First-principles data

PBE run on NbSbO4 (space group Pna21) (remark: of the electrons alone, at long wavelengths) finished: refractive index = 2.43, birefringence δ = 0.0403 [experimental value: refractive index = 2.44 (stibiocolumbite, at 589 nm, middle principal value)]
HSE06+D3 run on CdCl2-type CoCl2 (space group R-3m) (remark: D3 may have made this false; of the electrons alone, at long wavelengths) finished: refractive index = 1.86, birefringence δ = 0.193 [experimental value: refractive index = 1.51 (at 630 nm)]
B3LYP run on BaLa2ZnO5 (space group I4/mcm) (remark: of the electrons alone, at long wavelengths) finished: refractive index = 2.02, birefringence δ = 0.0182
HSEsol run on Bi2Mo2O9 (space group P21/c) (remark: of the electrons alone, at long wavelengths) finished: refractive index = 2.17, birefringence δ = 0.0419